Calculated properties

formula, symmetry, system, theory, remark, result
a-InZnO (In:Zn = 1:2), -, "In atom (bonded to 6 O; to 5 O without the defect; 3.68 Å from the defect) at an O vacancy with one H 3.9 Å away (charge -1; as H on metal; the missing O was bonded to 1 In and 3 Zn; the metals nearest to the vacant site are In at 1.7 Å, Zn at 1.8 Å, In at 2.4 Å, In at 2.5 Å and Zn at 3.2 Å)", r2SCAN, "such values missed their lab check, which had only other elements; a learned potential made the glass; it may ionize in a larger cell; metals trap two of the electrons, and in HSE06 such forms are almost never as stable as charge +1; includes a lasting rearrangement of the glass", quadrupole coupling C_Q of ¹¹⁵In -221 MHz; field-gradient asymmetry η 0.57
β-Ga2O3 (C2/m) with Mn on 8.33% of the Ga sites (3.2×10²¹ cm⁻³), -, "periodic array of neutral dopants, site beside 6 O, at the undoped r2SCAN lattice, site symmetry m, no spin-orbit coupling", LAK on r²SCAN geometries, "not checked against measurements; another form is close in energy, and other methods may prefer it", "band velocity relative to the undoped band's (corrected for the array's band folding, conduction band, at the level that one electron per dopant would reach) 0.84; spectral weight kept by the unfolded band (conduction band, at the level that one electron per dopant would reach) 78 %; share of the band on Mn (conduction band, at the level that one electron per dopant would reach) 13 %; share of the band on the replaced atom before doping (conduction band, at the level that one electron per dopant would reach) 4.0 %"
diamond cubic Si, Fd-3m, "In on Si's site next to Pt on Si's site, charge 0, spin 1/2, about Cs symmetry, nucleus: Si with 4 Si at 2.34 to 2.36 Å, 6.13 Å from the atom with the most spin, mean of 2 alike", HSE06, -, net spin on the atom (in its Voronoi cell) 0.037 electrons; net s spin on the atom (in its PAW sphere) 0.003 electrons; net p spin on the atom (in its PAW sphere) 0.014 electrons; net d spin on the atom (in its PAW sphere) 0.002 electrons
"TaN(100) (cubic, clean, distorted)", -, "C atom (bonded to 3 H and C; one of 3 alike) of intact adsorbed dicobalt hexacarbonyl tert-butylacetylene, coverage 0.65 per nm²", PBEsol ΔSCF on r²SCAN+rVV10 geometries, "its lab check passed, but had no case like this; the thin slab distorts; the surface is metastable, as it has a lower form; a lower magnetic state wasn't used; partly dissociated, with a bond stretched by over 18%; the slab is probably too thin, so it may be 0.4 eV off; the hole is probably overscreened in this small cell; a charge-transfer final state, so the main line may lie higher", "core-level C 1s binding energy (from the Fermi level, calibrated to one measured line) 284.59 eV"
4H-carborundum, -, "Si-site vacancy next to a Mg substitutional on Si, on the hexagonal site of Si and the quasi-cubic site of Si, net spin 2 μB at charge -2 and 3 μB at charge -3", DD-r²SCAN, the same atoms are lower as another defect; the spin is unsure; may be a broken-symmetry spin state; the pair isn't bound at some charges, mass-weighted displacement ΔQ between the charge states (-2/-3) 0.68 amu^½ Å; largest displacement of an atom between the charge states (-2/-3) 0.07 Å
otherwise H-passivated Ge(001)-2×1 surface, -, "reaction Ge2H6(g) → GeH3* + GeH3* (dissociative adsorption; GeH3 goes to the Ge atom and GeH3 to the Sn atom) at neighbouring atoms of two dimers in one row (bare Ge and bare Sn), 2.56 nm² cell", r²SCAN+rVV10, -, length of the new Ge-Ge bond in the product 2.42 Å; length of the new Ge-Sn bond in the product 2.61 Å
amorphous In-Ga-Zn oxide (In:Ga:Zn = 2:1:1), -, "O atom (neighbours Ga at 1.82 Å (which has 4 O), In at 2.13 Å (6 O), In at 2.31 Å (5 O); 2.36 Å from the defect) at an O vacancy (charge 0; the missing O was bonded to 2 Ga and 1 Zn; nearest metals Ga at 1.4 Å, Ga at 1.5 Å, Zn at 2.1 Å, Ga at 2.8 Å and Ga at 3.7 Å)", r²SCAN with a full core hole, such values missed their lab check; a learned potential made the glass, shift of the onset of the O K-edge absorption (relative to the same atom without the defect) -0.10 eV; shift of the centroid of the O K-edge absorption (relative to the same atom without the defect) -0.17 eV
gold dialuminide, "Fm-3m, #225", "Pd diffusion via vacancies, on Al's site, paired with a vacancy of Al", r2SCAN, not checked against measurements, solute-vacancy binding energy (positive if they attract) 0.55 eV
SiO2/Si0.75Ge0.25(110) strained to Si, -, "Si dangling bond (backed by three Si, a centre of the Pb family) with P in place of the Si near the interface, 0.8 Å into the Si0.75Ge0.25 from interface 2", HSE06, one site in one model; not checked against measurements, passivation reaction energy (negative if exothermic) exchanging atoms with black P and Si (Fermi level at mid-gap of Si0.75Ge0.25) -1.47 eV
"thermal ALD of NiAl on Al-terminated NiAl(100) from Ni(Me-amd)2, then Al(CH3)2Cl, then H2", -, "doses: 10 Pa for 2 s then 100 Pa for 10 s then 100 Pa for 10 s, with 5 s purges, Me-amd: N,N'-dimethylacetamidinate", a mean-field microkinetic model on rev-vdW-DF2 (worse than guessing on published processes), "this model missed its lab check; growth from the precursor alone may be false; the precursor already loosens a ligand as it lands; the model has no sink for the precursor's carbon, so any that stays limits growth; by-products leave only because the model's crowding weakens their binding; growth, off the film's composition, with solid C favoured; the co-reactant alone keeps depositing its own metal", net Al growth per cycle (400 °C) 22 atoms/nm²; net Ni growth per cycle (400 °C) 2.2 atoms/nm²
interstitial oxygen near the interface between amorphous HfO2 and the underlying amorphous SiO2, -, "1.0 Å into the amorphous HfO2 from interface 2, bonded to 2 Hf + 1 O at charge +2, bonded to 2 Hf + 1 Si at charge -2, Fermi level at the VBM of amorphous HfO2, against O2 molecules", HSE06, one site in one model; the defect moves or rebonds away from this site; not checked against measurements, formation energy (charge 0) 0.53 eV; formation energy (charge -1) 3.16 eV
Al(CH3)2Cl adsorbed on the mixed aluminum/iridium-terminated (110) face of IrAl already covered with 2.9 CH2CHCH2 species per square nanometer, -, 1.02 nm² cell, rev-vdW-DF2, -, shortest bond from adsorbate Al to surface Ir 2.44 Å; shortest bond from adsorbate Al to surface Al 3.01 Å; shortest bond from adsorbate C to surface Ir 2.21 Å; longest Al-C bond length within the adsorbate 2.44 Å; Al-H bond length within the adsorbate 1.98 Å; Al-Cl bond length within the adsorbate 2.23 Å
"antipolar orthorhombic (Pbca) HfO2 with La on 3.12% of the cation sites, Y on 3.12% of the cation sites and compensating vacancies on 1.56% of the O sites", -, "stress-free, one quasi-random Hf30LaYO63 cell", LDA, not checked against measurements, shortest edge of the pseudocubic cell 4.966 Å; middle edge of the pseudocubic cell 5.034 Å; longest edge of the pseudocubic cell 5.196 Å
"GaEt3 adsorbed on fluorinated monoclinic ZrO2(-111), with 18.0 F per nm²", -, "coverage 0.75 per nm², intact", RPBE-D3//r²SCAN+rVV10, "not checked against measurements; the surface is metastable, as it has a lower form", adsorption energy (negative if bound) -0.54 eV
"hydroxylated monoclinic HfO2(-111), with 2.3 terminal OH and 2.3 bridging OH per nm²", -, "band of the O-H stretch of hydrogen-bonded OH bonded to two Hf (the lower in wavenumber of 2 such; one mode per cell) at the reacting site after the step O-H* + O-Hf(OH)3* → (O)2Hf(OH)2* + H2O (earlier: HfCl4 binds at O-H and loses Cl as HCl, then H2O replaces the grafted group's Cl with OH, releasing HCl (three times)), 1.3 nm² cell", rev-vdW-DF2, the product may have lower forms, mean length of the stretching bonds 1.011 Å
"diamond(111) surface with a full monolayer of H, one per top C atom", -, "etch step (*C)3CH + NF2(g) → (*C)3C• + NHF2(g) (NF2• taking H), 0.88 nm² cell", HSE06-D3(BJ)//r²SCAN+rVV10, this method missed its lab check on barriers; semilocal DFT tends to lower or remove radicals' barriers, transition-state energy (relative to the separated reactants) 0.92 eV; reverse barrier (from the adsorbed products) 0.15 eV